Calculated properties

Crystal, Case, Functional, Remark, Result
O vacancy with added 2 H near the interface of Si4O5N2 on Si(001), at a depth of 0.3 Å in amorphous Si4O5N2 from interface 1, DFT-HSE06, one site in one model; the passivant doesn't stay bonded at the defect; this method missed its lab check, "Fermi contact coupling of 29Si at the atom carrying the most spin, charge state +1 -619.6 MHz"
an O vacancy with added H near the interface of nitrided SiO2 on the polar faces of 4H-SiC, "0.9 Å into the amorphous SiO2 from interface 1, the Si face, (0001), of 4H-SiC against nitrided SiO2", DFT-HSE06, one site in one model; the passivant doesn't stay bonded at the defect; the defect moves or rebonds away from this site; this method missed its lab check, "Fermi contact coupling of 29Si at the atom carrying the most spin, charge state +2 -446.6 MHz"
a Si dangling bond (backed by three Si) with N in place of the Si near the interface of Al2O3 on Si(001), "0.9 Å into the Si from interface 1, the upper (001) face of Si against Al2O3", DFT-HSE06, one site in one model; this method missed its lab check, "Fermi contact coupling of 29Si at the atom carrying the most spin, charge state -1 -267.0 MHz"
interstitial H near the interface of HfO2/SiO2 on Si(001), "0.2 Å into the Si from interface 1, the upper (001) face of Si against SiO2, bonded to 2 Si at charge +1, bonded to 1 Si at charge -1", DFT-HSE06, one site in one model; this method missed its lab check, "Fermi contact coupling of 29Si at the atom carrying the most spin, charge state 0 -233.0 MHz"
interstitial H near the interface of Si0.5Ge0.5 strained to Si(001), "Δz = 4.1 Å into Si from interface 1, 2 Si bonded in the +1 state, 1 Si in the -1 state", DFT-HSE06, one site in one model; this method missed its lab check, "Fermi contact coupling of 29Si at the atom carrying the most spin, charge state 0 -114.3 MHz"
vacant O site near the junction of SiO2 with the (001) surface of Si, "distance to interface 2 = 3.1 Å, in a-SiO2, Si coordination number 2", DFT-HSE06, one site in one model; the defect moves or rebonds away from this site; this method missed its lab check, "Fermi contact coupling of 29Si at the atom carrying the most spin, charge state -1 -1212.4 MHz"
an N vacancy with added H near the interface of Si3N4 on Si(001), 0.1 Å into the Si from interface 1, DFT-HSE06, one site in one model; this method missed its lab check, "Fermi contact coupling of 29Si at the atom carrying the most spin, charge state +1 -45.0 MHz"
an O vacancy near the interface of monoclinic HfO2(001) on amorphous SiO2, "3.4 Å into the amorphous SiO2 from interface 1, at a site bonded to 2 Si", DFT-HSE06, one site in one model; this method missed its lab check, "Fermi contact coupling of 29Si at the atom carrying the most spin, charge state -1 -1064.4 MHz"
Ge vacancy near the SiO2/Si0.75Ge0.25(001) interface (Si0.75Ge0.25 strained to Si), "d_int = 2.1 Å in Si0.75Ge0.25 (interface #1), 1NN shell: 1 Ge, 3 Si", DFT-HSE06, one site in one model; this method missed its lab check, "Fermi contact coupling of 29Si at the atom carrying the most spin, charge state -1 -270.3 MHz"
Si vacancy near the heterointerface of Si0.75Ge0.25 coherently grown on Si(001), "2.0 Å from interface 1 into the Si, bonded to 4 Si atoms", DFT-HSE06, one site in one model; this method missed its lab check, "Fermi contact coupling of 29Si at the atom carrying the most spin, charge state +1 -255.1 MHz"
B on Si's site with added H near the interface of HfO2/SiO2 on Si0.75Ge0.25(001) strained to Si, "3.1 Å inside Si0.75Ge0.25 from interface 1, the top Si0.75Ge0.25 (001) surface capped by SiO2", DFT-HSE06, one site in one model; this method missed its lab check, "Fermi contact coupling of 29Si at the atom carrying the most spin, charge state -1 -264.8 MHz"
Si monovacancy near the interface between HfO2 and Si(001), "in Si, d = 8.5 Å from interface 1 (top Si(001) face/HfO2), site CN = 4 (Si)", DFT-HSE06, one site in one model; the defect moves or rebonds away from this site; this method missed its lab check, "Fermi contact coupling of 29Si at the atom carrying the most spin, charge state -1 -274.4 MHz"
V_N near the SiO2/Si3N4 interface, "distance to interface 1 = 0.7 Å, in a-Si3N4, Si coordination number 3", DFT-HSE06, one site in one model; this method missed its lab check, "Fermi contact coupling of 29Si at the atom carrying the most spin, charge state 0 -894.5 MHz"
SiO2 on pseudomorphic Si0.5Ge0.5(001) with the in-plane lattice constant of Si, "Si dangling bond (backed by two Si and one Ge, a model of the Pb1 centre) near the interface, depth in Si0.5Ge0.5 = 1.0 Å, relative to interface 1", DFT-HSE06, one site in one model; this method missed its lab check, "Fermi contact coupling of 29Si at the atom carrying the most spin, charge state 0 -333.9 MHz"
vacant N site near the interface of Si3N4 on both polar faces of Al0.25Ga0.75N, "Si3N4/Al0.25Ga0.75N interface #2 (N-polar, (000-1)), 1.8 Å on the amorphous Si3N4 side, bonded to 3 Si", DFT-HSE06, one site in one model; this method missed its lab check, "Fermi contact coupling of 29Si at the atom carrying the most spin, charge state +2 -860.0 MHz"
oxygen vacancy near the a-Hf0.5Zr0.5O2/a-SiO2 interface, "distance to interface 1 = 3.1 Å, in a-SiO2, Si coordination number 2", DFT-HSE06, one site in one model; this method missed its lab check, "Fermi contact coupling of 29Si at the atom carrying the most spin, charge state +1 -1260.2 MHz"